Computed values

compound  symmetry  method  result
Ge2I2Po  R-3m, No. 166  HSE06+D3  computed VBM–CBM gap 1.3 eV
Br3LiSr  Cmcm, No. 63  r2SCAN+rVV10  lowest optical phonon frequency ω_opt(Γ) 62 cm-1; top of the phonon spectrum at Γ with the LO–TO correction applied 345 cm-1; mean polar phonon frequency 91 cm-1